First-principles data

* interstitial H near the interface of amorphous HfO2 on amorphous Al2O3, 2.3 Å into the amorphous HfO2 from interface 2, bonded to 1 O at charge +1, bonded to 2 Hf at charge -1, Fermi level at the VBM of amorphous HfO2, against H2 molecules: HSE06 (remark: one site in one model; not checked against measurements) defect formation energy E_f for q = +1 -3.49 eV
* OH on Mo(110): r2SCAN+rVV10//rev-vdW-DF2 (remark: the same calculation in rev-vdW-DF2 missed its lab check) formation energy (reference species: H2O(g), H2(g)) -1.56 eV